Ti2Nb, (001) film, about 13 Å thick, with Zr for the outermost Ti by r2SCAN meta-GGA => density of states within about 0.2 eV of the Fermi level 1.616 states/eV per atom
tetragonal Mg2Rh3In (P4/mmm), (110)-oriented surface, d_slab = 4.4 Å by r2SCAN+SOC => density of states within about 0.2 eV of the Fermi level 1.186 states/eV per atom
TiRuIrAl, (110)-oriented film, approximately 11 Å thick, with In on the outermost Al sites by DFT (PBEsol) => density of states within about 0.2 eV of the Fermi level 0.547 states/eV per atom
rhombohedral BaIrRh2In4 (R-3m), (10-10)-oriented surface, d_slab = 5.2 Å by HSE06 hybrid DFT => density of states within about 0.2 eV of the Fermi level 0.338 states/eV per atom